Computed values

- short-circuited metal/insulator/metal stack of monoclinic P21/c Hf$_{0.5}$Zr$_{0.5}$O$_{2}$(001) with O-terminated RuO$_{2}$(100) contacts on both sides, 8 cation planes thick, ordered alloy, clamped to the polar phase's lattice, twofold axis a along the polar phase's long axis, rutile RuO2 strained to fit the film, abrupt single-domain model: RPBE on r2SCAN+rVV10 geometries (remark: not checked against measurements; an energy is sensitive to spin; the reference film became distorted at an interface) energy relative to the same capacitor with the film in the polar phase -39 meV per formula unit, contribution of both interfaces and the field to the energy difference from the polar capacitor 0.34 J/m^2
- short-circuited capacitor of (001)-oriented monoclinic ZrO$_{2}$ (space group P21/c) with (110)-oriented platinum electrodes, 8 cation planes, film clamped to the polar phase's lattice, twofold axis a along the polar phase's long axis, fcc Pt strained to the film, abrupt single-domain model: RPBE on r2SCAN+rVV10 geometries (remark: not checked against measurements; the electrode is strained by up to 5.3%; an electrode reconstructed; an electrode reconstructed in the reference capacitor) energy relative to the same capacitor with the film in the polar phase -86 meV per formula unit, contribution of both interfaces and the field to the energy difference from the polar capacitor -0.14 J/m^2
- a shorted capacitor of monoclinic (P21/c) HfO2 (001) between Ta-ended TaN(111) electrodes, 8 cation planes thick, clamped to the polar phase's lattice, twofold axis a along the polar phase's long axis, rock-salt TaN strained to fit the film, abrupt single-domain model: PBEsol on r2SCAN+rVV10 geometries (remark: not checked against measurements; an electrode reconstructed in the reference capacitor) energy relative to the same capacitor with the film in the polar phase -17 meV per formula unit, contribution of both interfaces and the field to the energy difference from the polar capacitor 0.35 J/m^2